Calculated properties

MgZnO2 in Pmc21, point defect Ta_i, ordered alloy
functional: HSE06
remark: this charge state isn't settled
d_min(Ta–O), q = +5: 1.98 Å
d_min(Ta–O), q = +3: 1.84 Å
d_min(Ta–O), q = +1: 1.93 Å

α-NbO2 in I41/a, interstitial Ta
functional: r2SCAN
remark: this charge state isn't settled
d_min(Ta–O), q = +3: 2.11 Å
d_min(Ta–O), q = +1: 2.11 Å